First-principles data

1. LiCaTa2O4F (P-6c2), temperature: 300: DFT-r2SCAN τ_4ph⁻¹/τ_tot⁻¹ for heat-carrying modes (r2SCAN-BTE, T = 300 K) 32.0 %, phonon mean-free-path at a normalised accumulated thermal conductivity of 0.5 at 300 K (Peierls–Boltzmann equation, r²SCAN) 13.6 nm
2. Y2Sc4SiS5 (Cmmm), (010) surface: DFT-r2SCAN work function Φ 2.92 eV
3. Sr2CdH4F2 (I4/mmm): DFT-r2SCAN total magnetic moment per atom 0.00 Bohr magnetons per atom
4. HfTi2C3 (P-3m1): DFT-r2SCAN E_f -0.97 eV per atom
5. wurtzite MnN: DFT-r2SCAN shear modulus 44 GPa, elastic modulus (E) 120 GPa
6. BaLaAlGeO6 (F-43m), (1 1 0) surface plane: DFT-r2SCAN E_surf 1.24 J/m^2
7. ScTiN2 (I4_1/amd): DFT-PBEsol E_f -1.99 eV per atom
8. TaW2B (Pmmn): r2SCAN, harmonic highest lattice vibrational frequency from the r2SCAN meta-GGA 688 cm⁻¹, minimum r2SCAN phonon frequency at cell-doubling zone-boundary points (negative if imaginary) 24 cm⁻¹, ω_upper/ω_lower of the lowest phonon gap (r2SCAN, 1 for no gap) 2.15